formula & system & functional & remark & Ni 2p3/2 core-electron binding energy (CEBE) from EF on a scale anchored to one measured line [eV] & nickel 2p3/2 core-electron binding energy shift (ΔCEBE) from the same level in the substrate [eV] \\
\hline
bare (110) face of NiAl & surface Ni atom (bonded to 6 Al and 4 Ni, and to Cl of the adsorbate; 0.2 Å below the adsorbate-free surface's top heavy atom; one of 2 alike) beside reacted SiHCl3 (split into Cl2HSi (on Ni) and Cl (on Al and Ni)), 1.08 nm⁻² coverage & RPBE ΔSCF on r2SCAN+rVV10 geometries & its lab check passed, but had no case like this; other products may be lower & 852.45 & -0.42 \\